First-principles data

[PBEsol on HSE06 geometries] GaN (gallium nitride), Ge at the N position, charge 0, spin 1/2, about C1 symmetry, nucleus: Ga with 4 N at 1.92 to 1.95 Å, 5.01 Å from the atom with the most spin: e²qQ/h for ⁶⁹Ga = -7.16 MHz, atomic spin population (Voronoi partitioning) = 0.007 electrons
[optB88-vdW//r2SCAN+rVV10] Cu2O(100) model of the Cu native oxide, with 5.6 bridging OH sites per nm², reaction C5H7O2* + H2 → Hacac + H* at a full inhibitor layer of acetylacetone (enol) (bound by Hacac + OH* → C5H7O2* + H2O; 2.8 per nm²), 1.43 nm² cell (remark: r2SCAN+rVV10 missed its lab check on layers' densities and losses; a higher saddle may lie on the way): activation energy from the adsorbed state = 1.04 eV, transition-state energy referenced to the reactants at infinite separation = 0.98 eV